DFT results

With r2SCAN-D4/SMD//B3LYP-D4, we obtain for the aqueous cleavage of the Ge-Ge bond of GeH3-GeH3 (a cluster model of germanium) by HF (3 further explicit waters, etchant at 1 mol/L, direct path with no adduct) (remark: this method missed its lab check; ωB97M-V's barriers for Ge and SiGe are far above those from measured etch rates) a free energy of activation ΔG$_{act}$ (25 °C, max. rise from reactants or any prior minimum) of 149.5 kJ mol⁻¹ and a log10 of the Eyring rate constant per bond (s⁻¹) at 25 °C and 1 M etchant of -13.4.
With r2SCAN-D4//ωB97X-D3(BJ), we obtain for the gas-phase dissociative ionization e⁻ + GeMeF2 → GeMeF + F⁺ + 2 e⁻ (remark: not checked against measurements) a thermochemical threshold at 0 K of 21.59 eV.
With LAK on r2SCAN geometries, we obtain for an O atom (bonded to 2 In and 2 Zn at 1.96 to 2.18 Å) in amorphous In-Ga-Zn-O (In:Ga:Zn = 3:1:1) (defect-free, quenched sample 2) (remark: such values missed their lab check; a learned potential made the glass) a ¹⁷O C_Q of -3.11 MHz.
Calculations on the gas-phase dissociative ionization e⁻ + PdH(acac) → Pd(acac) + H⁺ + 2 e⁻ (acac: acetylacetonato) with r2SCAN-D4//ωB97X-D3(BJ) (remark: not checked against measurements) yield a thermochemical threshold at 0 K of 16.00 eV.
With rev-vdW-DF2, we obtain for the reaction Ni(EtCp)* + H* → Ni* + EtCpH* on Ni-terminated δ-Ni2Si(100) (axes b < a < c) (EtCpH: 1-ethylcyclopentadiene) (remark: this method puts whole depositions too far uphill) a ΔE$_{rxn}$ (species adsorbed separately) of 0.11 eV.
With rev-vdW-DF2, we obtain for CO adsorbed on Al/Ni-terminated NiAl(110) precovered with 8.5 CO per nm² (0.94 nm² cell) a shortest adsorbate-to-substrate C–Al bond distance of 2.03 Å and an intra-adsorbate C–O bond length of 1.15 Å.
Calculations on the B$_\text{O}$ defect in rutile SnO$_2$ (P4$_2$/mnm) with r2SCAN (remark: this charge state isn't settled) yield a nearest-neighbor B-O distance (charge state +2) of 1.46 Å and a displacement of B from the lattice site in charge state +2 of 3.08 Å.
Calculations on an O atom (of a hydroxyl; neighbours Ga at 1.87 Å (which has 3 O), In at 2.18 Å (5 O); H at 0.984 Å; 0.98 Å from the defect) at an O vacancy holding two H (charge +2; as one H on metal and a hydroxyl; the missing O was bonded to 3 In and 1 Ga; nearest metals Ga at 1.9 Å, In at 2.3 Å, In at 2.4 Å, In at 2.6 Å and In at 3.5 Å) in low-density a-InGaZnO$_4$ (ρ = 5.53 g/cm³) with LAK ΔSCF on r2SCAN geometries (remark: a learned potential made the glass; includes a lasting rearrangement of the glass; without the cell's charged background, about 0.2 eV higher per unit of positive charge) yield an oxygen 1s core-level binding energy minus its mean value in the film without defects of 1.53 eV.
With r2SCAN+rVV10, we obtain for an isolated slab with 6 metal-atom layers built from bulk P21/c HfO$_2$ in the (010) orientation (with 2 × (O added as a peroxide) on each face per 26 Å² cell) (remark: not checked against measurements) an avg. bond length of surface O (CN = 4) of 2.19 Å, an average Bader charge of 4-fold coordinated surface O of -1.34 e, a mean bond length of peroxide O bound to 2 cations (at the surface) of 2.15 Å and a mean Bader charge of peroxide O bound to 2 cations (at the surface) of -0.65 e.
Calculations on the first transition state in the aqueous cleavage of the Si-H bond of SiH(SiH3)2-H (a cluster model of silicon) by HF2⁻ with NH4⁺ (3 further explicit waters, etchant at 1 mol/L, its parts already together, associative path; at this point: Si-F forms and 2 H transfers) with B3LYP-D4/C-PCM yield a Si–H(leaving group) distance of 1.485 Å, an absolute value of the imaginary frequency of 136 cm⁻¹, a r(Si–F, forming) of 2.113 Å and an entering group–reaction centre–leaving group angle of 83 deg.
Calculations on the surface reaction CH$_3$C(CH)NC* + O* ⟶ CH$_3$C(C)NC* + OH* on the Ni(111) slab with RPBE//rev-vdW-DF2 (remark: not checked against measurements) yield a ΔE$_{rxn}$ (species adsorbed separately) of -0.04 eV.
With CCSD(T)//ωB97X-D3(BJ), we obtain for the dissociative attachment process e + SnCl$_2$Br$_2$ → Br + SnCl$_2$Br⁻ in the gas phase (remark: not checked against measurements) a thermochemical threshold at 0 K of -1.08 eV.
Calculations on the gas-phase ion-pair formation e⁻ + CuCl(py) → Cu(py)⁺ + Cl⁻ + e⁻ (py: pyridine) with PBE0-D3(BJ)//ωB97X-D3(BJ) (remark: not checked against measurements) yield a thermochemical threshold at 0 K of 6.91 eV.
Calculations on Pca2₁ ZrO$_2$ with Lu on 3.12% and Ta on 3.12% of the cation sites (stress-free, one quasi-random Zr30LuTaO64 cell, uniform polarization reversal through the tetragonal structure) with PBEsol (remark: not checked against measurements) yield a ferroelectric switching energy barrier of 40.6 meV per formula unit, an energy difference between the reversed and initial states at fixed dopant positions of -1.1 meV per formula unit and a P$_s$ along c (ΔP/2) of 54.3 μC/cm².
With HSE06 ΔSCF, we obtain for an O atom (bonded to 2 Si at 1.61 Å with an angle of 123°; 3.5 Å from the defect's centre; 0.4 Å into the amorphous SiO2 from the interface) at a Si dangling bond (backed by three Si, a centre of the Pb family) (charge +1; 2.6 Å into the Si from the interface) in a stack of SiO$_2$/Si(110) (model 2) (remark: atoms' shifts narrowly missed their lab check; one small model of the interface) an O 1s binding energy shift relative to the average inside the defect-free amorphous SiO$_2$ of -0.57 eV.
With RPBE ΔSCF on r2SCAN+rVV10 geometries, we obtain for a C atom (bonded to H, 2 C and Hf; one of 2 alike) of intact adsorbed HfCp(NMe2)3 on clean C54-TiSi$_2$(001) slab (coverage 0.64 per nm²) (remark: not checked against measurements; the thin slab distorts; the surface is metastable, as it has a lower form; partly dissociated, with a bond stretched by over 18%) a core-level C 1s binding-energy shift (relative to C bonded to H, 2 C and Hf in gaseous HfCp(NMe2)3, after adding the adsorbate-free surface's work function) of -1.84 eV.
Calculations on thermal ALD growth of Mo on the Mo(110) surface by alternating (C5H5)2MoH2 and O$_2$ pulses (doses: 10 Pa for 2 s then 100 Pa for 10 s, with 5 s purges) with a mean-field microkinetic model on optB88-vdW//rev-vdW-DF2 (worse than guessing on published processes) (remark: this model missed its lab check; the model has no sink for the precursor's carbon, so any that stays limits growth; saturation is unsure, as dense layers rebuild the surface; self-limited growth) yield a net Mo atom uptake per ALD cycle at 400 °C of 1.6 atoms/nm².
With PBE0-D3(BJ)//ωB97X-D3(BJ), we obtain for the gas-phase ion-pair formation e⁻ + Ru(CO)3(thf) → Ru(CO)3⁻ + THF⁺ + e⁻ (thf: tetrahydrofuran) (remark: not checked against measurements) a thermochemical threshold at 0 K of 8.47 eV.
Calculations on the (B$_\text{Si}$–F$_\text{i}$) defect complex in diamond cubic Si (charge 0, atom: B with 4 Si at 2.01 to 2.09 Å, part of the defect) with PBEsol ΔSCF on r2SCAN geometries (remark: such values missed their lab check, which had only other elements; one k-point can split like atoms by about 0.3 eV) yield a B 1s core-level shift with respect to B_Si in the -1 charge state of 0.24 eV.
With HSE06-D3(BJ)//r2SCAN+rVV10, we obtain for the etch step CH3Cl(g) → CH3 (on 1 O and 1 Sr) + Cl (on 2 Sr) (CH3Cl breaking its C-Cl bond) on pristine tetragonal SrTiO$_3$(001) with SrO termination (1.21 nm² cell) (remark: not checked against measurements) a forward activation barrier starting from the adsorbed reactant of 1.21 eV, a saddle-point energy relative to the separated reactants of 0.66 eV and a reverse barrier of 2.72 eV.
With r2SCAN, we obtain for C at the Σ3 (112)[1-10] symmetric tilt grain boundary in fcc Rh (most stable site, one solute atom per 0.71 nm²) a nearest Rh neighbor distance of the C solute of 2.00 Å, a q$_{Bader}$ of the C solute of -0.56 e and a V$_{Vor}$(C solute) of 9.2 Å³.
With r2SCAN, we obtain for an O atom (bonded to 3 In and 2 Zn; 3.06 Å from the defect) at interstitial H (charge +1; as a hydroxyl; nearest metals Zn at 2.4 Å, Zn at 2.4 Å, Zn at 2.6 Å, Zn at 2.7 Å and Zn at 2.7 Å) in amorphous InZnO_x (In/Zn = 1/5) (remark: not checked against measurements; a learned potential made the glass; without the cell's charged background, about 0.2 eV higher per unit of positive charge; with the core hole its sign may differ) an O 1s binding energy shift without final-state effects, relative to the O average in the defect-free film of -0.04 eV and an initial-state oxygen 1s core-electron binding energy minus that of the same atom without the defect of 0.25 eV.
With r2SCAN, we obtain for an O vacancy holding one H in amorphous In-Ga oxide (In:Ga = 1:5) (charge -1, with H bonded to Ga at 1.57 Å, Ga at 2.03 Å, and 2.50 Å from the nearest O) (remark: a learned potential made the glass; this method's wavenumbers just missed their lab check) an ω$_{max}$ of H (harmonic) of 1830 cm⁻¹ and a net atomic charge of H from Bader analysis of -0.47 e.
Calculations on a single Re adatom on suspended graphene with a tetravacancy made by removing one C atom and its three neighbours, each of its 6 edge atoms terminated by one H with r2SCAN+rVV10 (remark: this method missed its lab check; a second code binds it more weakly) yield an energy at the top of the pass-through barrier, relative to the atom far from the sheet of -1.44 eV.